DFT results

SiO2 (P6222), at 6 GPa; PBEsol; H − H(I4/mmm) -142.4 meV per atom
strontium dioxide (Cmmm, orthorhombic), pressure: 4 GPa; PET-OMat-S (machine-learned potential); H − H(I4/mmm) 103.2 meV per atom
Nb2S5 (Pmmn, orthorhombic), pressure: 4 GPa; PBE (remark: doubtful: it includes the strain energy of another functional's geometry); H − H(I4/mmm) -317.3 meV per atom
λ-ditantalum pentoxide (Pbam, orthorhombic), pressure: 10 GPa; PBEsol; H − H(I4/mmm) -530.8 meV per atom
orthorhombic divanadium pentoxide (Pmmn, orthorhombic), pressure: 5 GPa; r²SCAN+rVV10 (remark: doubtful: it includes the strain energy of another functional's geometry); H − H(I4/mmm) -313.9 meV per atom
V2S5 (P2/m), at 1.5 GPa; r2SCAN (remark: doubtful: it includes the strain energy of another functional's geometry); H − H(I4/mmm) -175.2 meV per atom